DFT results

Ac1 Br1 F1 I1, substitutional Cl on the F site (Cl<sub>F</sub>) in a sheet, 1 in 9 / r²SCAN / substitution energy: 3.20 eV
Rh2 Ru1 (space group P-3m1, #164), neutral vacant Ru site (Va<sub>Ru</sub>), 27-atom cell / HSE06 / near-Fermi-level density of states (DOS, window half-width ≈ 0.4 eV): 0.834 states/eV per atom
Mo2 S1 Te3 (space group Pmn2<sub>1</sub>, #31), isolated sheet, 2 layers / mTASK (remark: doubtful) / valence band maximum below the vacuum level: 3.99 eV
Ge2 Si9 Sn1 (space group Cm, #8), neutral interstitial F atom (F<sub>i</sub>), 36-atom cell / r²SCAN / maximum displacement of a host atom from its unrelaxed position: 0.852 Å